r2SCAN meta-GGA run on K3As7 [R3, No. 146] finished: crystal density = 2.97 g/cc, cohesive energy of the solid = 2.65 eV/atom
DFT (PBE) run on Li3Nb4O8 [P2/m], no spin finished: crystal density = 5.45 g/cc, cohesive energy of the solid = 6.24 eV/atom, D(E_F) = 0.13 per eV per atom
r2SCAN+U run on Ni6Fe2O9 [P-31m, No. 162] finished: crystal density = 6.15 g/cc, ΔE vs. competing phases = 48 meV/atom
r2SCAN+rVV10 run on BiCuOS [P4/nmm, No. 129] finished: crystal density = 8.42 g/cc, ΔE vs. competing phases = -32 meV/atom, cohesive energy of the solid = 3.96 eV/atom
DFT (PBE) run on UPdSi [Pnma, No. 62] finished: crystal density = 11.07 g/cc, ΔE vs. competing phases = 96 meV/atom, cohesive energy of the solid = 5.34 eV/atom, D(E_F) = 1.67 per eV per atom
r2SCAN meta-GGA run on NaZnN [P-6m2, No. 187] finished: crystal density = 4.13 g/cc, ΔE vs. competing phases = 37 meV/atom, cohesive energy of the solid = 2.54 eV/atom, D(E_F) = 0.01 per eV per atom
r2SCAN+rVV10 run on K2WBr6 [I4/m, No. 87] finished: crystal density = 4.51 g/cc, ΔE vs. competing phases = -38 meV/atom, cohesive energy of the solid = 3.35 eV/atom
r2SCAN meta-GGA run on LaNi2Si2N [I4/mmm, No. 139] finished: crystal density = 6.28 g/cc, cohesive energy of the solid = 5.53 eV/atom, D(E_F) = 0.49 per eV per atom
DFT (PBE) run on ScCuSn [F-43m, No. 216], spin-paired calculation finished: crystal density = 6.21 g/cc, cohesive energy of the solid = 4.15 eV/atom, D(E_F) = 0.18 per eV per atom
r2SCAN+rVV10 run on CsMn4AsSe3 [Amm2, No. 38] finished: crystal density = 4.22 g/cc, ΔE vs. competing phases = 35 meV/atom, cohesive energy of the solid = 3.77 eV/atom
r2SCAN+rVV10 run on SrPb4S5 [R-3m] finished: crystal density = 6.75 g/cc, ΔE vs. competing phases = 14 meV/atom, cohesive energy of the solid = 4.00 eV/atom
r2SCAN+rVV10 run on ordered Rb0.5K1.5PtC2 [P3m1, No. 156] finished: crystal density = 4.46 g/cc, ΔE vs. competing phases = 5 meV/atom, cohesive energy of the solid = 4.80 eV/atom
DFT (PBE) run on EuGdO2Br [C2/m, No. 12] finished: crystal density = 6.72 g/cc, ΔE vs. competing phases = -26 meV/atom, cohesive energy of the solid = 5.59 eV/atom, D(E_F) = 0.12 per eV per atom
r2SCAN meta-GGA run on Li4NiCu7Si4 [P-43m] finished: crystal density = 5.86 g/cc, ΔE vs. competing phases = 16 meV/atom, cohesive energy of the solid = 3.80 eV/atom, D(E_F) = 0.25 per eV per atom
r2SCAN meta-GGA run on zinc blende CaO finished: crystal density = 2.64 g/cc, cohesive energy of the solid = 5.43 eV/atom; vs observed: CaO (Fm-3m): cohesive energy = 1062 kJ/mol (heats of formation); CaO (cubic, Fm-3m): density = 3300 kg/m³, or 3.3 g/cm³ (293 K)
r2SCAN+U run on Li2Ag3Ni2F10 [I4/mmm, No. 139] finished: crystal density = 5.25 g/cc, ΔE vs. competing phases = 82 meV/atom